Computed values

Formula & Space group & Functional & Remark & Energy relative to the composition-weighted average of MoNb$_{2}$AlC$_{3}$ and MoTa$_{2}$AlC$_{3}$ in their R3m forms [meV per atom] \\
\hline
ordered MoTa$_{1.5}$Nb$_{0.5}$AlC$_{3}$ & Pm & BEEF-vdW & doubtful: it includes the strain energy of another functional's geometry & -5.384 \\